We ran HSE06 on W on the Ga site (W_Ga) in GaInO4Zn in P2/m (Ga and Zn ordered in rows, charge +2, spin 1/2, about Cs symmetry, nucleus: W with 5 O at 1.84 to 2.11 Å, part of the defect and with the most spin) (remark: transition-metal guests' couplings missed their lab check; sensitive to the k-mesh; the orbital term is left out, and may be large; the isotropic part lacks core polarization; in a test radical the isotropic part was over 25% off the all-electron value) and found that its axial hyperfine parameter b for ¹⁸³W (with A∥ = a + 2b) is -32.5 MHz.
We ran HSE06 on W on the Hf site (W_Hf) in ordered Hf0.5Zr0.5O2 in Pc (polar orthorhombic phase, Hf and Zr in alternate (001) planes, charge 0, spin 1, about C1 symmetry, nucleus: W with 7 O at 2.03 to 2.26 Å, part of the defect and with the most spin) (remark: transition-metal guests' couplings missed their lab check; the orbital term is left out, and may be large; the isotropic part lacks core polarization; in a test radical the isotropic part was over 25% off the all-electron value) and found that its axial hyperfine parameter b for ¹⁸³W (with A∥ = a + 2b) is 9.07 MHz.